Calculated properties

Calculations on p-type conduction in Nb2NiSe2S4 (space group C2/m) with HSE06 + SOC yield a Seebeck coefficient (1e+21 cm⁻³ doping, 900 K) of -1 uV/K. With r2SCAN + SOC, we obtain for p-type conduction in dibismuth tritelluride (space group C2/m) (remark: The undoped crystal's own electrons and holes change the coefficient by 10 μV/K or more up to 10¹⁹ per cm³ at 300 K, up to 10²⁰ at 600 K and up to 10²⁰ at 900 K, and the second set's often at heavier doping and lower temperature too. Those values, of which some even have their sign reversed, hang on the gap, and on giving electrons and holes the same relaxation time. r2SCAN usually makes a gap too narrow. HSE06 gives these bands a gap of 0.13 eV) a Seebeck coefficient (1e+19 cm⁻³ doping, 900 K) of -9 uV/K. Calculations on p-type conduction in beta-dirubidium oxalate with HSE06 + SOC (remark: The holes are so heavy that they may hop rather than move in bands, which the calculation assumes) yield a Seebeck coefficient (1e+18 cm⁻³ doping, 900 K) of 832 uV/K, a Seebeck coefficient (1e+19 cm⁻³ doping, 900 K) of 633 uV/K, a Seebeck coefficient (1e+20 cm⁻³ doping, 900 K) of 434 uV/K and a Seebeck coefficient (1e+21 cm⁻³ doping, 900 K) of 234 uV/K. Calculations on p-type conduction in Rb5InPb8 (space group R-3m) with r2SCAN + SOC (remark: The undoped crystal's own electrons and holes change the coefficient by 10 μV/K or more up to 10¹⁹ per cm³ at 600 K and up to 10²⁰ at 900 K, and the second set's often at heavier doping and lower temperature too. Those values hang on the gap, and on giving electrons and holes the same relaxation time. r2SCAN usually makes a gap too narrow. HSE06 gives these bands a gap of 0.50 eV) yield a Seebeck coefficient (1e+18 cm⁻³ doping, 900 K) of 14 uV/K.